Relaxed structures from a DFT study of atomic H adsorbed on Si-terminated CoSi2(111) precovered with 9.9 Cl per nm²

They can include metastable forms and reference structures, such as a clean host or a free molecule. Learned potentials proposed many of the starting structures, and made any amorphous part.

A slab (Cl11Co36HSi72), relaxed in rev-vdW-DF2 with the first 54 atoms held:
120
Lattice="11.3475 0 0 -5.6737 9.8272 0 0 0 27.5" pbc="T T F"
Si 0 2.184 6
Si 3.783 2.184 6
Si 7.565 2.184 6
Si -1.891 5.46 6
Si 1.891 5.46 6
Si 5.674 5.46 6
Si -3.782 8.735 6
Si 0 8.735 6
Si 3.783 8.735 6
Co 1.891 1.092 6.772
Co 5.674 1.092 6.772
Co 9.456 1.092 6.772
Co 0 4.368 6.772
Co 3.783 4.368 6.772
Co 7.565 4.368 6.772
Co -1.891 7.643 6.772
Co 1.891 7.643 6.772
Co 5.674 7.643 6.772
Si 0 0 7.544
Si 3.783 0 7.544
Si 7.565 0 7.544
Si -1.891 3.276 7.544
Si 1.891 3.276 7.544
Si 5.674 3.276 7.544
Si -3.783 6.552 7.544
Si 0 6.552 7.544
Si 3.783 6.552 7.544
Si 1.891 1.092 9.088
Si 5.674 1.092 9.088
Si 9.456 1.092 9.088
Si 0 4.368 9.088
Si 3.783 4.368 9.088
Si 7.565 4.368 9.088
Si -1.891 7.643 9.088
Si 1.891 7.643 9.088
Si 5.674 7.643 9.088
Co 0 0 9.861
Co 3.783 0 9.861
Co 7.565 0 9.861
Co -1.891 3.276 9.861
Co 1.891 3.276 9.861
Co 5.674 3.276 9.861
Co -3.783 6.552 9.861
Co 0 6.552 9.861
Co 3.783 6.552 9.861
Si 0 2.184 10.633
Si 3.783 2.184 10.633
Si 7.565 2.184 10.633
Si -1.891 5.46 10.633
Si 1.891 5.46 10.633
Si 5.674 5.46 10.633
Si -3.782 8.735 10.633
Si 0 8.735 10.633
Si 3.783 8.735 10.633
Si 5.652 3.223 12.15
Si 3.77 6.531 12.144
Si 7.576 6.506 12.149
Si -5.66 9.824 12.144
Si -1.857 3.281 12.155
Si 1.858 3.273 12.171
Si -0.019 6.547 12.188
Si -1.873 9.778 12.169
Si 1.871 9.786 12.164
Co 7.567 2.146 12.887
Co 3.776 8.706 12.873
Co 3.744 2.125 13.014
Co 5.622 5.397 12.976
Co 1.863 5.49 12.953
Co -3.794 8.668 13.025
Co -0.031 2.182 13.06
Co -1.906 5.423 13.074
Co 0.005 8.723 13.071
Si 1.855 1.042 13.517
Si 9.434 1.046 13.549
Si 3.71 4.346 13.525
Si 7.533 4.312 13.512
Si 5.643 7.606 13.505
Si 5.706 1.127 13.678
Si 0.057 4.382 13.748
Si -1.877 7.621 13.652
Si 1.952 7.662 13.718
Si 8.011 2.38 15.204
Si 6.175 5.758 15.243
Si 4.174 8.876 15.154
Si 4.298 2.511 15.284
Si 2.242 5.754 15.342
Si -3.224 8.975 15.313
Si 0.567 9.116 15.304
Si 0.442 2.442 15.38
Si -1.371 5.733 15.363
Co 2.409 1.387 15.611
Co 8.077 4.624 15.636
Co 4.247 4.721 15.623
Co 6.182 7.949 15.658
Co 9.937 1.232 15.754
Co 6.097 1.451 15.947
Co -1.279 7.934 15.887
Co 0.422 4.545 16.049
Co 2.318 7.942 16.055
Si 0.542 0.248 16.627
Si 2.461 3.524 16.628
Si 6.15 3.719 16.631
Si -3.32 6.805 16.631
Si 4.171 0.329 16.662
Si -1.578 3.386 16.68
Si 4.299 6.819 16.672
Si 3.022 9.821 17.29
H -0.882 7.655 17.397
Si 0.768 7.455 17.587
Cl 6.983 1.086 17.981
Cl 0.393 5.417 18.152
Cl 0.885 0.444 18.648
Cl 4.024 0.314 18.721
Cl -1.773 3.253 18.746
Cl 2.72 3.377 18.675
Cl 6.121 3.9 18.692
Cl 4.353 6.552 18.723
Cl -3.305 6.806 18.701
Cl 3.66 9.573 19.249
Cl 0.713 8.079 19.573

A slab (Cl11Co36HSi72), relaxed in rev-vdW-DF2 with the first 54 atoms held:
120
Lattice="11.3475 0 0 -5.6737 9.8272 0 0 0 27.5" pbc="T T F"
Si 0 2.184 6
Si 3.783 2.184 6
Si 7.565 2.184 6
Si -1.891 5.46 6
Si 1.891 5.46 6
Si 5.674 5.46 6
Si -3.782 8.735 6
Si 0 8.735 6
Si 3.783 8.735 6
Co 1.891 1.092 6.772
Co 5.674 1.092 6.772
Co 9.456 1.092 6.772
Co 0 4.368 6.772
Co 3.783 4.368 6.772
Co 7.565 4.368 6.772
Co -1.891 7.643 6.772
Co 1.891 7.643 6.772
Co 5.674 7.643 6.772
Si 0 0 7.544
Si 3.783 0 7.544
Si 7.565 0 7.544
Si -1.891 3.276 7.544
Si 1.891 3.276 7.544
Si 5.674 3.276 7.544
Si -3.783 6.552 7.544
Si 0 6.552 7.544
Si 3.783 6.552 7.544
Si 1.891 1.092 9.088
Si 5.674 1.092 9.088
Si 9.456 1.092 9.088
Si 0 4.368 9.088
Si 3.783 4.368 9.088
Si 7.565 4.368 9.088
Si -1.891 7.643 9.088
Si 1.891 7.643 9.088
Si 5.674 7.643 9.088
Co 0 0 9.861
Co 3.783 0 9.861
Co 7.565 0 9.861
Co -1.891 3.276 9.861
Co 1.891 3.276 9.861
Co 5.674 3.276 9.861
Co -3.783 6.552 9.861
Co 0 6.552 9.861
Co 3.783 6.552 9.861
Si 0 2.184 10.633
Si 3.783 2.184 10.633
Si 7.565 2.184 10.633
Si -1.891 5.46 10.633
Si 1.891 5.46 10.633
Si 5.674 5.46 10.633
Si -3.782 8.735 10.633
Si 0 8.735 10.633
Si 3.783 8.735 10.633
Si 5.661 3.25 12.135
Si -1.881 3.263 12.143
Si 1.857 3.267 12.146
Si 3.774 6.537 12.13
Si 7.575 6.514 12.138
Si -1.891 9.798 12.136
Si 1.878 9.794 12.149
Si 5.666 9.803 12.14
Si -0.017 6.542 12.153
Co 7.547 2.149 12.993
Co -0.04 2.159 13.03
Co 3.743 2.154 13.004
Co 5.645 5.423 13.004
Co 1.859 5.466 12.953
Co -3.798 8.682 13.015
Co 3.762 8.69 12.996
Co -1.895 5.424 13.05
Co -0.02 8.726 13.064
Si 1.865 1.059 13.484
Si 9.443 1.056 13.544
Si 7.557 4.343 13.517
Si 3.734 4.365 13.499
Si 5.676 7.604 13.535
Si 5.652 1.113 13.575
Si -1.883 7.617 13.57
Si 1.886 7.628 13.616
Si 0.031 4.356 13.651
Si 8.254 2.523 15.214
Si 4.446 2.609 15.24
Si 6.357 5.843 15.228
Si 4.462 9.017 15.168
Si 0.744 9.218 15.222
Si 0.635 2.514 15.299
Si 2.424 5.83 15.276
Si -1.175 5.86 15.307
Si -3.078 9.084 15.255
Co 2.587 1.472 15.522
Co 8.272 4.74 15.595
Co 4.424 4.817 15.551
Co 10.14 1.348 15.685
Co 6.304 1.577 15.742
Co -1.112 8.072 15.685
Co 2.558 8.048 15.827
Co 6.385 8.019 15.765
Co 0.611 4.614 15.889
Si 0.76 0.388 16.601
Si 4.371 0.412 16.579
Si -1.359 3.512 16.648
Si 2.635 3.594 16.581
Si 6.312 3.82 16.572
Si -3.023 6.914 16.619
Si 4.402 6.854 16.647
Si 8.867 0.088 17.163
Si 0.715 7.599 17.197
H 6.053 7.902 17.219
Cl 7.166 1.214 17.804
Cl 0.561 5.578 17.937
Cl 4.206 0.549 18.627
Cl 1.044 0.553 18.633
Cl 2.779 3.499 18.64
Cl 6.273 3.989 18.634
Cl -1.534 3.354 18.713
Cl 4.306 6.561 18.696
Cl -2.979 6.904 18.69
Cl 3.791 9.633 19.125
Cl 0.759 8.244 19.188

A slab (Cl11Co36HSi72), relaxed in rev-vdW-DF2 with the first 54 atoms held:
120
Lattice="11.3475 0 0 -5.6737 9.8272 0 0 0 27.5" pbc="T T F"
Si 0 2.184 6
Si 3.783 2.184 6
Si 7.565 2.184 6
Si -1.891 5.46 6
Si 1.891 5.46 6
Si 5.674 5.46 6
Si -3.782 8.735 6
Si 0 8.735 6
Si 3.783 8.735 6
Co 1.891 1.092 6.772
Co 5.674 1.092 6.772
Co 9.456 1.092 6.772
Co 0 4.368 6.772
Co 3.783 4.368 6.772
Co 7.565 4.368 6.772
Co -1.891 7.643 6.772
Co 1.891 7.643 6.772
Co 5.674 7.643 6.772
Si 0 0 7.544
Si 3.783 0 7.544
Si 7.565 0 7.544
Si -1.891 3.276 7.544
Si 1.891 3.276 7.544
Si 5.674 3.276 7.544
Si -3.783 6.552 7.544
Si 0 6.552 7.544
Si 3.783 6.552 7.544
Si 1.891 1.092 9.088
Si 5.674 1.092 9.088
Si 9.456 1.092 9.088
Si 0 4.368 9.088
Si 3.783 4.368 9.088
Si 7.565 4.368 9.088
Si -1.891 7.643 9.088
Si 1.891 7.643 9.088
Si 5.674 7.643 9.088
Co 0 0 9.861
Co 3.783 0 9.861
Co 7.565 0 9.861
Co -1.891 3.276 9.861
Co 1.891 3.276 9.861
Co 5.674 3.276 9.861
Co -3.783 6.552 9.861
Co 0 6.552 9.861
Co 3.783 6.552 9.861
Si 0 2.184 10.633
Si 3.783 2.184 10.633
Si 7.565 2.184 10.633
Si -1.891 5.46 10.633
Si 1.891 5.46 10.633
Si 5.674 5.46 10.633
Si -3.782 8.735 10.633
Si 0 8.735 10.633
Si 3.783 8.735 10.633
Si 0.013 0.004 12.136
Si 5.654 3.233 12.145
Si 3.779 6.533 12.138
Si 7.574 6.51 12.142
Si -1.876 3.269 12.152
Si 1.852 3.281 12.165
Si -0.015 6.545 12.174
Si -1.876 9.785 12.158
Si 1.857 9.778 12.165
Co 3.775 8.704 12.864
Co 3.735 2.142 13.009
Co 7.543 2.136 12.957
Co 5.634 5.407 12.992
Co 1.87 5.503 12.95
Co -3.799 8.684 13.012
Co -0.04 2.181 13.058
Co -1.9 5.421 13.068
Co 0.002 8.701 13.126
Si 9.441 1.032 13.545
Si 1.855 1.055 13.512
Si 7.545 4.327 13.517
Si 3.72 4.359 13.519
Si 5.647 7.616 13.494
Si 5.655 1.1 13.623
Si -1.898 7.618 13.601
Si 0.056 4.385 13.721
Si 1.976 7.665 13.748
Si 4.195 8.886 15.133
Si 8.16 2.456 15.213
Si 6.288 5.819 15.236
Si 4.37 2.57 15.268
Si 2.311 5.748 15.317
Si -1.274 5.836 15.345
Si -3.17 9.06 15.278
Si 0.693 9.146 15.319
Si 0.518 2.48 15.359
Co 2.484 1.459 15.584
Co 8.193 4.684 15.616
Co 4.349 4.783 15.591
Co 6.254 8.011 15.619
Co 10.041 1.248 15.729
Co 6.221 1.517 15.807
Co -1.199 8.043 15.759
Co 0.475 4.577 16.001
Co 2.43 7.914 16.139
Si 0.642 0.295 16.638
Si 4.266 0.39 16.617
Si 2.538 3.585 16.624
Si 6.234 3.774 16.596
Si -3.187 6.904 16.616
Si -1.476 3.413 16.686
Si 4.453 6.856 16.685
Si 8.825 0.038 17.272
Si 0.402 7.542 17.387
H 2.145 7.4 17.545
Cl 7.067 1.115 17.858
Cl 0.301 5.503 18.069
Cl 0.922 0.453 18.671
Cl 4.067 0.622 18.653
Cl -1.694 3.223 18.746
Cl 2.707 3.586 18.685
Cl 6.197 3.89 18.66
Cl 4.618 6.644 18.734
Cl -3.167 6.889 18.684
Cl 3.634 9.584 19.272
Cl 0.403 8.205 19.373

A slab (Cl11Co36HSi72), relaxed in rev-vdW-DF2 with the first 54 atoms held:
120
Lattice="11.3475 0 0 -5.6737 9.8272 0 0 0 27.5" pbc="T T F"
Si 0 2.184 6
Si 3.783 2.184 6
Si 7.565 2.184 6
Si -1.891 5.46 6
Si 1.891 5.46 6
Si 5.674 5.46 6
Si -3.782 8.735 6
Si 0 8.735 6
Si 3.783 8.735 6
Co 1.891 1.092 6.772
Co 5.674 1.092 6.772
Co 9.456 1.092 6.772
Co 0 4.368 6.772
Co 3.783 4.368 6.772
Co 7.565 4.368 6.772
Co -1.891 7.643 6.772
Co 1.891 7.643 6.772
Co 5.674 7.643 6.772
Si 0 0 7.544
Si 3.783 0 7.544
Si 7.565 0 7.544
Si -1.891 3.276 7.544
Si 1.891 3.276 7.544
Si 5.674 3.276 7.544
Si -3.783 6.552 7.544
Si 0 6.552 7.544
Si 3.783 6.552 7.544
Si 1.891 1.092 9.088
Si 5.674 1.092 9.088
Si 9.456 1.092 9.088
Si 0 4.368 9.088
Si 3.783 4.368 9.088
Si 7.565 4.368 9.088
Si -1.891 7.643 9.088
Si 1.891 7.643 9.088
Si 5.674 7.643 9.088
Co 0 0 9.861
Co 3.783 0 9.861
Co 7.565 0 9.861
Co -1.891 3.276 9.861
Co 1.891 3.276 9.861
Co 5.674 3.276 9.861
Co -3.783 6.552 9.861
Co 0 6.552 9.861
Co 3.783 6.552 9.861
Si 0 2.184 10.633
Si 3.783 2.184 10.633
Si 7.565 2.184 10.633
Si -1.891 5.46 10.633
Si 1.891 5.46 10.633
Si 5.674 5.46 10.633
Si -3.782 8.735 10.633
Si 0 8.735 10.633
Si 3.783 8.735 10.633
Si 5.66 3.245 12.13
Si -1.884 3.265 12.148
Si 1.857 3.268 12.146
Si 3.778 6.535 12.135
Si 7.579 6.508 12.136
Si -1.891 9.799 12.13
Si 1.875 9.8 12.148
Si 5.666 9.806 12.134
Si -0.017 6.542 12.157
Co -0.041 2.159 13.032
Co 3.742 2.155 12.999
Co 7.547 2.157 13.006
Co 5.655 5.409 13.007
Co 1.858 5.466 12.959
Co -3.792 8.684 12.997
Co 3.755 8.695 12.988
Co -1.895 5.424 13.081
Co -0.018 8.73 13.064
Si 1.863 1.056 13.483
Si 9.446 1.052 13.543
Si 7.56 4.342 13.545
Si 3.734 4.367 13.496
Si 5.677 7.604 13.496
Si 5.649 1.114 13.567
Si 0.038 4.351 13.65
Si -1.886 7.627 13.563
Si 1.889 7.629 13.621
Si 8.267 2.509 15.199
Si 4.44 2.613 15.221
Si 6.377 5.843 15.232
Si 4.5 9.01 15.177
Si -3.062 9.114 15.235
Si 0.758 9.234 15.217
Si 0.64 2.508 15.307
Si -1.144 5.906 15.284
Si 2.443 5.852 15.309
Co 2.587 1.49 15.52
Co 4.43 4.821 15.545
Co 6.422 8.012 15.594
Co 10.14 1.344 15.688
Co 6.31 1.598 15.731
Co 8.326 4.737 15.715
Co -1.101 8.096 15.675
Co 2.571 8.067 15.823
Co 0.603 4.623 15.883
Si 0.763 0.334 16.587
Si 4.376 0.435 16.578
Si 2.637 3.607 16.581
Si 6.262 3.81 16.568
Si 4.497 6.905 16.61
Si -3.045 6.98 16.605
Si -1.305 3.466 16.676
Si 8.885 0.079 17.182
H 8.431 4.615 17.193
Si 0.722 7.623 17.187
Cl 7.184 1.229 17.786
Cl 0.536 5.603 17.925
Cl 1.054 0.432 18.621
Cl 4.22 0.598 18.625
Cl 2.763 3.538 18.644
Cl 6.236 3.954 18.638
Cl 4.51 6.662 18.657
Cl -3.011 6.974 18.678
Cl -1.374 3.261 18.753
Cl 0.752 8.262 19.179
Cl 3.762 9.663 19.163

A slab (Cl11Co36Si72), relaxed in rev-vdW-DF2 with the first 54 atoms held:
119
Lattice="11.3475 0 0 -5.6737 9.8272 0 0 0 27.5" pbc="T T F"
Si 0 2.184 6
Si 3.783 2.184 6
Si 7.565 2.184 6
Si -1.891 5.46 6
Si 1.891 5.46 6
Si 5.674 5.46 6
Si -3.782 8.735 6
Si 0 8.735 6
Si 3.783 8.735 6
Co 1.891 1.092 6.772
Co 5.674 1.092 6.772
Co 9.456 1.092 6.772
Co 0 4.368 6.772
Co 3.783 4.368 6.772
Co 7.565 4.368 6.772
Co -1.891 7.643 6.772
Co 1.891 7.643 6.772
Co 5.674 7.643 6.772
Si 0 0 7.544
Si 3.783 0 7.544
Si 7.565 0 7.544
Si -1.891 3.276 7.544
Si 1.891 3.276 7.544
Si 5.674 3.276 7.544
Si -3.783 6.552 7.544
Si 0 6.552 7.544
Si 3.783 6.552 7.544
Si 1.891 1.092 9.088
Si 5.674 1.092 9.088
Si 9.456 1.092 9.088
Si 0 4.368 9.088
Si 3.783 4.368 9.088
Si 7.565 4.368 9.088
Si -1.891 7.643 9.088
Si 1.891 7.643 9.088
Si 5.674 7.643 9.088
Co 0 0 9.861
Co 3.783 0 9.861
Co 7.565 0 9.861
Co -1.891 3.276 9.861
Co 1.891 3.276 9.861
Co 5.674 3.276 9.861
Co -3.783 6.552 9.861
Co 0 6.552 9.861
Co 3.783 6.552 9.861
Si 0 2.184 10.633
Si 3.783 2.184 10.633
Si 7.565 2.184 10.633
Si -1.891 5.46 10.633
Si 1.891 5.46 10.633
Si 5.674 5.46 10.633
Si -3.782 8.735 10.633
Si 0 8.735 10.633
Si 3.783 8.735 10.633
Si 5.664 3.248 12.131
Si -1.881 3.262 12.141
Si 1.86 3.268 12.149
Si 3.767 6.534 12.137
Si 7.581 6.517 12.13
Si -1.889 9.798 12.133
Si 1.879 9.798 12.147
Si 5.67 9.806 12.135
Si -0.012 6.542 12.153
Co -0.036 2.158 13.036
Co 3.749 2.156 13.002
Co 7.552 2.153 12.999
Co -1.893 5.431 13.05
Co 5.649 5.418 12.991
Co 1.854 5.46 12.998
Co -3.784 8.689 13.007
Co 3.757 8.695 12.996
Co -0.012 8.731 13.063
Si 1.869 1.06 13.493
Si 9.448 1.055 13.545
Si 7.561 4.348 13.514
Si 3.744 4.365 13.505
Si 5.681 7.608 13.496
Si 5.655 1.115 13.568
Si 0.014 4.348 13.639
Si -1.878 7.621 13.572
Si 1.89 7.633 13.621
Si 8.283 2.535 15.207
Si 4.47 2.621 15.233
Si 6.39 5.861 15.227
Si 4.522 9.029 15.179
Si 0.772 9.239 15.211
Si 0.66 2.525 15.319
Si -1.162 5.885 15.314
Si 2.501 5.877 15.308
Si -3.038 9.108 15.253
Co 2.609 1.493 15.524
Co 4.459 4.825 15.549
Co 8.3 4.745 15.587
Co 6.435 8.029 15.592
Co 10.162 1.363 15.68
Co 6.331 1.596 15.726
Co -1.076 8.095 15.678
Co 0.663 4.655 15.841
Co 2.594 8.089 15.813
Si 0.784 0.352 16.592
Si 4.396 0.435 16.583
Si -1.32 3.537 16.632
Si 2.669 3.611 16.58
Si 6.342 3.841 16.58
Si -3.037 6.949 16.613
Si 4.522 6.916 16.617
Si 8.905 0.113 17.18
Si 0.748 7.637 17.188
Cl 7.187 1.234 17.788
Cl 0.611 5.605 17.901
Cl 1.07 0.457 18.627
Cl 4.238 0.585 18.631
Cl 2.798 3.533 18.642
Cl 6.301 3.988 18.643
Cl -1.471 3.386 18.698
Cl 4.514 6.68 18.665
Cl -2.993 6.93 18.68
Cl 0.784 8.258 19.184
Cl 3.782 9.7 19.162
